DFT results

4H-carborundum, defect pair of beryllium at the silicon position and vanadium at the silicon position, 4H polytype, charge -2, spin 1/2, on the hexagonal site of Si and the quasi-cubic site of Si, about Cs symmetry, nucleus: C with 3 Si at 1.86 to 1.87 Å and 1 V at 2.09 Å, 2.09 Å from the atom with the most spin by HSE06 → ¹³C isotropic hyperfine parameter a_iso -20.4 MHz, dipolar part of the ¹³C hyperfine interaction, (A∥ − A_iso)/2 -0.87 MHz, Voronoi atomic spin population ρ -0.001 electrons, s-orbital spin population in the atom's PAW sphere -0.003 electrons, p-orbital spin population in the atom's PAW sphere -0.012 electrons
carbon (C) (#227), defect pair of boron at a substitutional site and a carbon self-interstitial (B_C–C_i), charge 0, spin 1/2, about Cs symmetry, nucleus: C with 2 C at 1.25 to 1.35 Å and 1 B at 1.54 Å, part of the defect and with the most spin by DD-PBE0 on HSE06 geometries → ¹³C isotropic hyperfine parameter a_iso 85.4 MHz, dipolar part of the ¹³C hyperfine interaction, (A∥ − A_iso)/2 77.6 MHz, Voronoi atomic spin population ρ 0.646 electrons